Calculated properties

rev-vdW-DF2 gives magnesium carbodiimide (R-3m) ([0001] axis strained uniaxially by -1%) a calculated energy gap of 3.77 eV. DFT-PBEsol predicts that plutonium (P63/m) (remark: doubtful) has an average DOS within approximately ±0.4 eV of the Fermi level of 2.975 states/eV per atom, a DOS spin polarization near EF of 46.95 % and a maximum site-projected spin moment of 3.118 μB. GLLB-SC gives digallium trisulfide (Cm) an average electron effective mass of 0.38 mₑ. DFT-r2SCAN gives CrFe2Si3 (Cmmm) an average DOS within approximately ±0.2 eV of the Fermi level of 0.287 states/eV per atom, a DOS spin polarization near EF of -6.14 %, a modulus of rigidity (Hill average) of 108.3 GPa, a VRH Young's modulus of 266.7 GPa, a maximum site-projected spin moment of 1.973 μB and an orbital magnetic moment of the most magnetic element of 0.031 μB. r2SCAN+rVV10 gives Mo4SeTe7 (P3m1) (-2.4% (0001) biaxial strain) (remark: doubtful: two programs disagree under rev-vdW-DF2) an average electron effective mass of 0.51 mₑ. GAM predicts that CrRhNi6 (Fmmm) has a calculated energy gap of 0.00 eV. DFT-r2SCAN predicts that lanthanum iron cobalt carbide (La6FeCoC8) (P-1) has a heat of formation of -0.33 eV per atom. DFT-r2SCAN predicts that Ga2B2P3Sb (R3m) (+3% (0001) biaxial strain) has a reciprocal of the direction-averaged inverse hole effective mass of 0.210 mₑ, an energy relative to the unstrained structure of 21.68 meV per atom and an average in-plane normal stress (+ tensile, − compressive) of 6.300 GPa. DFT-r2SCAN gives CaSc2CSn (P4/mmm) a density ρ of 4.232 g/cm3, an average nearest-neighbor distance ⟨dNN⟩ of 2.510 Å, an a of 4.583 Å, a cell parameter along the c axis of 4.871 Å and an average distance from the Ca site to its 2 nearest neighbors of 2.436 Å. PBEsol+D3(BJ) gives the Ba-Ag compound BaAg2 (P6/mmm) a heat of formation of -0.19 eV per atom. DFT-r2SCAN predicts that vanadium nickel selenide (VNi3Se4) (P-42m) ((001)-plane biaxial strain: +2%, cell clamped out of plane) has an average DOS within approximately ±0.2 eV of the Fermi level of 1.033 states/eV per atom, an energy relative to the unstrained structure of 4.433 meV per atom and an average in-plane normal stress (+ tensile, − compressive) of 1.785 GPa. DFT-PBEsol gives CaZnBiSb (I4/mmm) (-0.5% biaxial strain in the (100) plane) an atomic volume of 25.4 Å3/atom. MACE-MPA-0 (machine-learned potential) predicts that the Pt-Pb-Ga compound Pt2PbGa2 (P63/mmc) has a modulus of rigidity (Hill average) of 21.19 GPa, a VRH Young's modulus of 58.80 GPa, an elastic stiffness coefficient c11 of 96.70 GPa, an elastic stiffness coefficient c12 of 78.11 GPa, an elastic stiffness coefficient c13 of 75.54 GPa and an elastic stiffness coefficient c33 of 146.2 GPa. PET-OMat-S (machine-learned potential) gives Sc2CoNiZn2 (Pmna) an atomic volume of 15.1 Å3/atom. TASK predicts that potassium tin arsenide (K2SnAs2) (Ibam) ([010] axis strained uniaxially by +1.6%) has a calculated energy gap of 2.03 eV. DFT-HSE06 predicts that the Mo-Al compound MoAl2 (I4/mmm) (remark: without LO-TO splitting) has a maximum zone-center phonon frequency (no LO-TO splitting) of 317 cm^-1.